Simulation summary

formula & system & functional & remark & result \\
\hline
amorphous HfSiO4 & reaction Hf-O + H2S → Hf-SH + H-O of one molecule with one Hf-O bond, at one 1.97 Å bond picked for a low product, with the attacked Hf bonded to 6 O, and the leaving O to 2 Hf at an angle of 107° to the bond & r2SCAN+rVV10 & a learned potential made the glass & calculated Γ-point band gap of the cell before the molecule is introduced 4.79 eV; calculated Γ-point band gap of the supercell in the pre-reaction complex 4.79 eV \\
Ti on the Sc site at the coincidence interface between Al₃Sc(111) and Ta-terminated TaN(0001) in the WC structure & 1 solute per 0.87 nm², 1:4 surface unit cell match, twist angle 0°, TaN strain -1.6% and -1.6% & r2SCAN & not checked against measurements; an idealized interface, with no sites tried inside the TaN; the host has moments that may be an artifact; the conductor would break within itself first & impurity segregation energy to the cleaved TaN face from substitutional solution in bulk Al₃Sc (negative favours segregation) 2.06 eV \\